Calculated properties

TaNb2Zn [P4/mmm] was studied in r2SCAN, where its width of hyperbolic range equals 0.00 eV and its mean interband ε2 from 800 to 2500 nm equals 47.
Ca2LaCu6 [P6/mmm] was studied in r2SCAN, where its width of hyperbolic range equals 0.00 eV and its mean interband ε2 from 800 to 2500 nm equals 31.
La3PSe2 [C2/m] was studied in r2SCAN+rVV10, where its width of hyperbolic range equals 0.00 eV and its mean interband ε2 from 800 to 2500 nm equals 5.5.
Within r2SCAN, BaMgCu [I4/mmm] is found to have a width of hyperbolic range of 0.00 eV and a mean interband ε2 from 800 to 2500 nm of 31.
Mo4SiB [P4/mcc] was studied in r2SCAN, where its width of hyperbolic range equals 0.00 eV and its mean interband ε2 from 800 to 2500 nm equals 44.
Within r2SCAN, SrAgAu2Al2 [P-3m1] is found to have a width of hyperbolic range of 0.66 eV and a mean interband ε2 from 800 to 2500 nm of 31.
Within r2SCAN, Y2IrPd3Ga4 [P-4m2] is found to have a width of hyperbolic range of 0.00 eV and a mean interband ε2 from 800 to 2500 nm of 36.
La2PdPt3Ga4 [P-4m2] was studied in r2SCAN, where its width of hyperbolic range equals 0.00 eV and its mean interband ε2 from 800 to 2500 nm equals 42.
Ca2Au5Zn12 [R-3m] was studied in r2SCAN, where its width of hyperbolic range equals 0.00 eV and its mean interband ε2 from 800 to 2500 nm equals 68.
Sc4Pt5Al [P4/mmm] was studied in r2SCAN, where its width of hyperbolic range equals 0.00 eV and its mean interband ε2 from 800 to 2500 nm equals 29.
Sr2Pt6AlB [R-3m] was studied in r2SCAN, where its width of hyperbolic range equals 0.00 eV and its mean interband ε2 from 800 to 2500 nm equals 21.
Y3Rh7Pt2 [R-3m] was studied in r2SCAN, where its width of hyperbolic range equals 0.00 eV and its mean interband ε2 from 800 to 2500 nm equals 66.